According to DFT (r2SCAN), neutral interstitial Mg in ordered MgS0.5Se0.5 in I-4m2, #119 (32-atom cell, from the pure elements) (remark: doubtful: it includes the strain energy of another functional's geometry) has a defect formation enthalpy ΔH_f of 3.80 eV. According to DFT (LDA), a neutral As vacancy (site 4 of 4) in GaAl4As4Sb in Cm, #8 (30-atom cell, from the pure elements) (remark: doubtful: it includes the strain energy of another functional's geometry) has a defect formation enthalpy ΔH_f of 4.12 eV. According to revPBE, a neutral S-on-Se antisite in Zn4Te2SeS in P-42m (32-atom cell, from the pure elements) (remark: doubtful: it includes the strain energy of another functional's geometry) has a defect formation enthalpy ΔH_f of -0.21 eV. At the SevenNet-0 (machine-learned potential) level, a neutral Al vacancy (next to 4 Al, 6 Ta and 2 Ti) in TiTaAl2 in Amm2, #38 (24-atom cell, from the pure elements) shows a defect formation enthalpy ΔH_f of 2.79 eV. According to SevenNet-0 (machine-learned potential), neutral Ge on the Hf site (6-fold site) in HfGe2N4 in R3m, #160 (28-atom cell, from the pure elements) has a defect formation enthalpy ΔH_f of 3.86 eV. At the DFT (PBE) level, a neutral Ga vacancy (next to 8 Ga, 2 Nb and 2 Ta) in ordered Ta0.5Nb0.5Ga3 in C2/m, #12 (24-atom cell, from the pure elements) shows a defect formation enthalpy ΔH_f of 0.94 eV. According to optB86b-vdW, neutral Te on the Se site (next to 3 Cd and 1 Zn) in Cd3ZnSe2Te2 in P3m1, #156 (32-atom cell, from the pure elements) (remark: doubtful: it includes the strain energy of another functional's geometry) has a defect formation enthalpy ΔH_f of 0.52 eV. According to DFT (PBEsol), neutral Sb on the As site in In4P2AsSb in R3m, #160 (32-atom cell, from the pure elements) (remark: doubtful) has a defect formation enthalpy ΔH_f of 0.46 eV. At the rSCAN level, a neutral Ru vacancy in RuNi in R-3m, #166 (32-atom cell, Ru-rich) (remark: doubtful: it includes the strain energy of another functional's geometry) shows a defect formation enthalpy ΔH_f of 1.62 eV. According to DFT (r2SCAN), a neutral Bi vacancy in sodium hexafluorobismuthate (NaBiF6) in Fm-3m, #225 (32-atom cell, from the pure elements) (remark: doubtful) has a defect formation enthalpy ΔH_f of 17.84 eV. According to DFT (r2SCAN), a neutral Si vacancy in TiSi in Cmmm (32-atom cell, Ti-rich) (remark: doubtful: it includes the strain energy of another functional's geometry) has a defect formation enthalpy ΔH_f of 0.80 eV. According to rSCAN, the neutral Cu interstitial in ordered Ag2S0.5Se0.5 in Amm2, #38 (24-atom cell, from the pure elements) (remark: doubtful: it includes the strain energy of another functional's geometry) has a defect formation enthalpy ΔH_f of 0.91 eV. According to DFT (PBE), a neutral Rb vacancy (4-fold site) in ordered Rb2S0.5Te0.5 in R-3m, #166 (24-atom cell, from the pure elements) has a defect formation enthalpy ΔH_f of 2.52 eV. At the SevenNet-0 (machine-learned potential) level, neutral Sb on the Al site in InAl2AsSb2 in I-4m2, #119 (30-atom cell, from the pure elements) shows a defect formation enthalpy ΔH_f of 1.06 eV. According to PBE+D3(BJ), a neutral Se vacancy in W2S3Se in P3m1 (24-atom cell, from the pure elements) has a defect formation enthalpy ΔH_f of 2.78 eV. At the PET-OMAD-S+D3(BJ) (machine-learned potential) level, a neutral Cu vacancy (site 1 of 2) in MgCu2GeTe4 in I-4, #82 (32-atom cell, from the pure elements) shows a defect formation enthalpy ΔH_f of 0.13 eV. According to DFT (PBEsol), a neutral Ca vacancy in PbCl2-type calcium difluoride (24-atom cell, F-rich) has a defect formation enthalpy ΔH_f of 1.54 eV. At the DFT (LDA) level, a neutral In vacancy (site 6 of 6) in In6PAs5 in P1, #1 (24-atom cell, from the pure elements) (remark: doubtful: it includes the strain energy of another functional's geometry) shows a defect formation enthalpy ΔH_f of 3.78 eV. According to DFT (PBE), the neutral Li interstitial in titanium(IV) oxide-II in Pbcn, #60 (24-atom cell, O-rich) (remark: doubtful: it includes the strain energy of another functional's geometry) has a defect formation enthalpy ΔH_f of -0.72 eV. According to DFT (LDA), a neutral As vacancy (site 2 of 5) in Ga4Al2As5N in Pm, #6 (24-atom cell, from the pure elements) (remark: doubtful: it includes the strain energy of another functional's geometry) has a defect formation enthalpy ΔH_f of 2.97 eV. At the PET-OMat-S (machine-learned potential) level, a neutral Co vacancy in a sheet of cobalt dichloride (CoCl2) (36-atom cell, Cl-rich) shows a defect formation enthalpy ΔH_f of -1.07 eV. According to DFT (PBEsol), a neutral Cr vacancy in zinc chromite (ZnCr2O4) in Fd-3m, #227 (28-atom cell, from the pure elements) (remark: not the ground state) has a defect formation enthalpy ΔH_f of 3.16 eV. According to DFT (LDA), a neutral Sr vacancy in SrZrN2 in R-3m, #166 (28-atom cell, from the pure elements) has a defect formation enthalpy ΔH_f of 4.80 eV. According to DFT (PBE), a neutral K vacancy in potassium chromite (KCrO2) in C2/m, #12 (32-atom cell, from the pure elements) has a defect formation enthalpy ΔH_f of 0.28 eV.